Computed values

1. one Cl atom replacing one O atom in amorphous In-Ga oxide (In:Ga atomic ratio 1:2): HISS (remark: a learned potential made the glass; not checked against measurements; a lower hop is often missed; one hop doesn't show how mobile it is) site-to-site standard deviation of the lowest single-hop migration barrier of Cl in charge state +1 0.97 eV
2. TaN in P-6m2, Ca on Ta's site: RPBE on r²SCAN geometries (remark: not checked against measurements; a structure wasn't relaxed in its final electronic state) Ca impurity formation energy, referenced to bulk Ca and bulk Ta 2.78 eV
3. unpassivated Ge(100) reconstructed into asymmetric dimers with p(2×2) periodicity, band of the Hf-N stretch of N bonded to two C, Ge and Hf (mixed with the skeletal bend at N bonded to two C, Ge and Hf; skeletal bend at Ge bonded to three Ge and N; one mode per cell) at the reacting site after the step Hf(NMe2)4 → Hf(NMe2)3* + NMe2*, cell area 1.3 nm²: r²SCAN+rVV10 (remark: the product may have lower forms) harmonic normal-mode frequency 493 cm⁻¹, vibrational wavenumber in the harmonic approximation with hydrogen exchanged for deuterium 444 cm⁻¹
4. nickel (Ni) in Fm-3m, P_i migration, ferromagnetic, PH3 and H2 partial pressures of 1 bar each, assuming a dilute solution and no compound formation: PBEsol + harmonic transition-state theory on rescaled RPBE geometries and vibrations (remark: not checked against measurements) log10 permeability in atoms/(m·s) at 100 °C -5.6, log10 permeability in atoms/(m·s) at 400 °C 7.5, log10 permeability in atoms/(m·s) at 800 °C 13.7
5. added oxygen atom in amorphous Mo36Si18N46, in one cell, at the highest saddle of the easiest endless path, with nearby atoms Si 1.77, Mo 2.04, Mo 2.14, Mo 2.37, Mo 2.51, Mo 2.61 Å away: r²SCAN (remark: a learned potential made the glass) imaginary vibrational frequency of O in the fixed host, lowest of three modes 140 cm⁻¹, partial-Hessian vibrational frequency (only the O atom displaced, middle of three modes) 477 cm⁻¹, frequency of the highest of three localized O vibrations with the host held fixed 627 cm⁻¹
6. Mo in Im-3m, H-H pair (interstitial H), 108-site supercell, 3.14 Å apart, sharing no host neighbours, each H beside 4 Mo: r²SCAN excess relaxation volume of the pair over the two separated defects combined 0.0 Å^3, max. displacement of a matrix atom 0.08 Å, q_Bader(H) -0.53 e, closest H-Mo contact 1.84 Å
7. zinc-blende gallium monoarsenide in F-43m, interstitial rhodium, net magnetization 2 μB (q = +1), 1 μB (q = 0): HISS (remark: other motions may carry the capture; such barriers missed their lab check, and real ones can be far lower) ΔEb for e⁻ capture (Marcus), initial charge state +1 0.37 eV
8. OsAl in Pm-3m, solute K atoms, chemical potentials bounded by the elemental phases or spontaneous vacancy formation, competing compounds not considered: PBEsol on r²SCAN geometries (remark: the same calculation in r2SCAN missed its lab check; this route is in doubt) activation energy for Os-vacancy-mediated diffusion at equilibrium under Os-rich conditions, referenced to the most stable site 3.92 eV, Al-rich equilibrium activation enthalpy of diffusion via V_Os, with its most stable site as the zero of energy 3.21 eV
9. gaseous YCl2(OSiMe3)⁺, doublet, cation of: dichloro(trimethylsiloxo)yttrium: ωB97X-D3(BJ) zero-point vibrational energy 3.143 eV
10. polar orthorhombic (Pca21) ZrO2 with Gd on 12.5% of the cation sites and compensating vacancies on 3.12% of the O sites, (001) film at +2% biaxial strain, one quasi-random Zr28Gd4O62 cell, single domain, axis 1 the long one and 3 along the polarization as counted from fluorite: r²SCAN+rVV10 (remark: a more distorted form of the stress-free polar phase is lower) clamped-ion piezoelectric constant e33 0.50 C m⁻², internal-strain part of the piezoelectric stress constant e33 -2.33 C m⁻², C33 (clamped-ion) 386 GPa
11. NH4⁺-assisted cleavage by F⁻ of the Si–Ge bond in a SiH(GeH3)2-GeH3 cluster representing SiGe in water, 1 M pre-complexed etchant, +3 explicit H2O, associative route: ωB97M-V/SMD//B3LYP-D4 (remark: this method missed its lab check; the change with temperature is unreliable; ωB97M-V's barriers for Ge and SiGe are far above those from measured etch rates) ΔG‡ at 80 °C (maximum rise in G from the reactants or any prior minimum) 102.9 kJ/mol, log₁₀(k_TST/s⁻¹) per bond (80 °C, [preassociated etchant] = 1 M) -2.4
12. interstitial O at the 104° (2 -3 5)/(-1 0 -1) asymmetric grain boundary in MnP-type NiSi, position 141 in the MLIP stability order of 156 sites (most stable = 1), coverage of 0.79 solute atoms per nm²: GGA-PBEsol (remark: not checked against measurements; may depend on the cell's size) segregation energy relative to the most stable site in bulk NiSi (negative if bound) -0.02 eV
13. Zr-O hydrolysis step in acidic wet etching of ZrO2 (modeled by the Zr(OH)3-OZr(OH)3 cluster) with aqueous H3O⁺, hydrolysis reaction, 6 additional explicit waters, etchant concentration 1 mol/L: ωB97M-V/C-PCM//B3LYP-D4 (remark: this method missed its lab check; includes the metal's uptake of water; the metal may hold too few waters; forms with a further bridge, which can be much lower, were left out) G_rel of the reactant complex (RC) at 25 °C, with the infinitely separated reactants set to zero -182.1 kJ/mol, Gibbs energy of the transition state relative to the separated reactants (Zr-O forms and Zr-O breaks, 25 °C) -110.6 kJ/mol, Gibbs energy ΔG of the post-reactive complex relative to the reactants at infinite separation (25 °C) -149.1 kJ/mol
14. gaseous NF2, name: nitrogen difluoride: binary-encounter-Bethe (BEB) theory on G0W0 levels//ωB97X-D3(BJ) (remark: not checked against measurements) electron ionization (EI) cross-section peak energy 116 eV
15. α-AlF3(01-12) at its sixfold site, reaction AlH* + F* + H2(g) → AlH2* + HF(g) at a top Al atom (originally bonded to 6 F), 1.92 nm² cell: ωB97M-V//r²SCAN+rVV10 (remark: not checked against measurements) reaction energy of the ligand's uptake 2.26 eV
16. N at the Σ3 (111)[1-10] STGB in bcc W, interstitial solute, 2.87×10¹⁴ atoms/cm²: LAK + Landauer transport (remark: the same calculation in r2SCAN missed its lab check on pure metals' clean boundaries; the functionals differ widely on the added resistance; may not be converged) ΔRA relative to the clean boundary -0.2 fΩ m², RA 1.47 fΩ m², 1 − T̄ (T̄ = mean electron transmission probability) 52.0 %, area-normalized Landauer conductance 0.3534 ×10¹⁵ S/m²
17. ruthenium monoaluminide (RuAl) in Pm-3m, brittle cleavage parallel to the (311) crystallographic plane, split across an interplanar gap of 0.45 Å, exposing ruthenium on one face and aluminum on the opposite face: RPBE on rescaled r²SCAN geometries (remark: not checked against measurements; may be of another magnetic state) relaxed W_sep (1×1 cell, total for the two surfaces) 4.85 J/m², rigid decohesion energy (sum over both surfaces, no relaxation) 5.14 J/m², σ_max of the rigid traction–separation curve (estimated at the r²SCAN peak position) 31.0 GPa
18. subsurface interstitial O under the Ru(0001) surface, the most weakly bound atom of an adsorbed layer of 15.7 O atoms/nm² (9 per cell), with the others left on the surface, most stable site up to 2.15 Å deep: rev-vdW-DF2 maximum host-atom displacement induced by all O atoms in the cell 0.66 Å, energy cost of the host-lattice distortion caused by all O atoms in the cell together 3.41 eV
19. amorphous gallium-zinc oxide (1:5 Ga:Zn), metal atom (of those within 4 Å) whose 1s level changes most at an O vacancy (charge +2): r²SCAN (remark: such values missed their lab check; a learned potential made the glass; some sites include a lasting rearrangement of the glass) arithmetic mean of the unsigned ⁷¹Ga quadrupole couplings C_Q (eQV_zz/h) at 4 such gallium sites 52.9 MHz, smallest absolute ⁷¹Ga NQCC (C_Q) across 4 sites where that atom is Ga 23.7 MHz, greatest absolute value of e²qQ/h (C_Q) for ⁷¹Ga among 4 such sites occupied by gallium 64.9 MHz, std. dev. (1σ) of abs(C_Q) for ⁷¹Ga over 4 sites where the atom is Ga 19.6 MHz
20. a-Ga2O3, Ga atom (neighbours O at 1.86, 1.87, 1.90, 1.91 and 2.22 Å; nearest metal Ga at 2.86 Å; 3.27 Å from the defect) at an O vacancy (charge +2; the missing O was bonded to 3 Ga; nearest metals Ga at 1.8 Å, Ga at 2.1 Å, Ga at 2.4 Å, Ga at 2.8 Å and Ga at 3.3 Å): HSE06 on r²SCAN geometries (remark: such values missed their lab check; a learned potential made the glass; the structure isn't a minimum in HSE06; includes a lasting rearrangement of the glass) ⁷¹Ga QCC (C_Q) 15.7 MHz, quadrupolar asymmetry parameter ηQ 0.21
21. m-hafnium(IV) oxide, titanium substituting for hafnium paired with interstitial nitrogen, overall spin moment 0 μB when the defect charge is -1, 1 μB when it is -2, metastable arrangement when it is -1: HISS (remark: one charge is never the lowest (negative U)) generalised configuration coordinate offset ΔQ between the -1 and -2 charge states 1.57 amu^½ Å, maximum atomic displacement between charge states -1 and -2 0.11 Å
22. Ge (Fd-3m) with V on 0.781% of the Ge sites (3.4×10²⁰ cm⁻³), periodic array of neutral dopants, at the undoped r2SCAN lattice, no spin-orbit coupling, conduction band edge taken at L: r²SCAN (remark: not checked against measurements) Fermi level position below the VBM in a rigid-band model of the undoped host with the same number of holes 0.214 eV, electronic density of states at EF from the undoped band structure, held rigid with the same number of valence band holes 2.6e+21 per eV per cm³
23. cadmium(II) telluride (CdTe) in F-43m, [100] compression with full transverse and shear relaxation: r²SCAN elastic strain energy per atom under a compressive strain of 0.8% 0.2 meV/atom, elastic strain energy per atom under a compressive strain of 2% 1.0 meV/atom, elastic strain energy per atom under a compressive strain of 4% 4.0 meV/atom, elastic strain energy per atom under a compressive strain of 6% 8.6 meV/atom, elastic strain energy per atom under a compressive strain of 8% 14.8 meV/atom, elastic strain energy per atom under a compressive strain of 10% 22.4 meV/atom
24. isolated H2S molecule on an unsupported h-BN monolayer containing a 13-atom pore (three rings around one B) with one H on each of the 9 rim atoms: RPBE-D3(0) on r²SCAN+rVV10 geometries (remark: r2SCAN+rVV10 missed its lab check on the few such cases measured) physisorption energy E_phys (negative if exothermic) -0.340 eV
25. ordered ZnSe0.25S0.75 in P-43m, sodium substituting for zinc, ordered alloy: DD-RSH-CAM (remark: a lower state may be missing; a further charge may be stable; this method missed its lab check) lowest stable net charge -1 e
26. diamond cubic elemental silicon, substitutional bismuth dopant paired with a substitutional sulfur dopant, lowest-energy structure taken separately for each charge: r²SCAN relaxation volume in charge state 0 12.7 Å^3, formation energy sensitivity to equibiaxial tensile strain in the (001) plane for the defect with charge 0, ∂E_form/∂ε -97 meV/%, minimum ∂E_form/∂ε over orientations, uniaxial tension along [110] with lateral relaxation, charge state 0 -77 meV/%, highest slope of formation energy vs. tensile strain among defect orientations, uniaxial stress along [110], charge 0 -15 meV/%
27. hydroxylated α-Al2O3(0001), with 15.3 bridging OH per nm², reaction O-H* + BMe3 → O-BMe2* + CH4 (first ligand exchange), 1.37 nm² cell: r²SCAN+rVV10 (remark: this method missed its lab check on barriers) barrier height ΔE‡ referenced to the adsorbed reactant state 1.40 eV, transition state energy ETS referenced to the non-interacting reactants 0.86 eV, Ea,rev (from adsorbed products) 2.34 eV, effective activation barrier E_eff (maximum height of any state above any preceding state, desorption included) 1.40 eV
28. cleavage of the Si–O bond by aqueous OH⁻ in the SiF3-OSi(OH)3 cluster model of SiO2, 4 additional explicit water molecules, 1 M etchant, associative mechanism: LC-ωPBE-D3(BJ)/SMD//B3LYP-D4 (remark: this method missed its lab check) G_rel of the reactant complex (RC) at 25 °C, with the infinitely separated reactants set to zero -29.3 kJ/mol, Gibbs energy change from the separated reactants to the first intermediate (adduct) at 25 °C -32.0 kJ/mol, ΔG(TS2, 2 H transfers) vs. separated reactants at 25 °C -33.8 kJ/mol, ΔG of the second intermediate vs. separated reactants (adduct, 25 °C) -87.0 kJ/mol, relative Gibbs energy of the third transition state (Si-O bond formation, 25 °C, separated reactants = 0) -50.8 kJ/mol, Int3 adduct free energy vs. free reactants (25 °C) -59.6 kJ/mol
29. 4H-carborundum in P63mc, carbon-on-silicon antisite defect paired with magnesium substituting for silicon, 4H polytype, charge -2, C1 symmetry, local vibrational mode: the 2nd highest of 4, mostly of atoms other than the defect's C, in a phonon gap: r²SCAN (remark: its lab check passed, but had no case like this) ¹²C→¹³C isotope shift of the harmonic frequency for the defect's C atom -2.5 cm⁻¹
30. reaction Ru(CO)2* → Ru(CO)* + CO* on Ru/Si-terminated CsCl-type RuSi(110) precovered with 8.2 SiCl per nm², surface cell area 0.97 nm²: rev-vdW-DF2 (remark: this method missed its lab check on clean surfaces' barriers; the layer has a lower arrangement that the search missed; the barrier may be too high, as the path starts above the reactants' lowest state; the surface itself rearranges; the layer rearranges into a higher form than its reference, and a lower one may exist; the search may have missed a lower arrangement of the layer; the layer is metastable; no saddle was found on the path) shift in the gas-referenced energy maximum of the proposed path relative to the clean surface 0.76 eV
31. amorphous gallium-zinc oxide (5:1 Ga:Zn), Ga atom (bonded to 4 O and 1 H; to 4 O without the defect; 1.75 Å from the defect) at an O vacancy holding two H (charge 0; as two H on metals; the missing O was bonded to 3 Ga; nearest metals Ga at 1.7 Å, Ga at 1.9 Å, Ga at 2.3 Å, Ga at 3.3 Å and Ga at 3.4 Å): r²SCAN (remark: not checked against measurements; a learned potential made the glass; with the core hole its sign may differ) initial-state chemical shift of the Ga 1s binding energy from its mean in the defect-free film 0.16 eV, ΔEB(Ga 1s, initial state) with respect to the same site in the defect-free cell -0.09 eV
32. OH-terminated α-cristobalite SiO2(101) with 4.9 single Si-OH groups per nm², gain peak (mostly the scissor of NH2 bonded to N and Ru) in the infrared difference spectrum (after less before, reacting groups only, field normal to the surface, 20 cm-1 line width) of the step O-Ru(EtCp)* + N2H4 → O-Ru(NHNH2)* + EtCpH (earlier: Ru(EtCp)(dmpd) binds at O-H and loses dmpd as Hdmpd; dmpd = 2,4-dimethylpentadienyl), cell area 1.6 nm²: r²SCAN+rVV10 (remark: such values missed their lab check in r2SCAN+rVV10; the product may have lower forms) harmonic normal-mode frequency 1629 cm⁻¹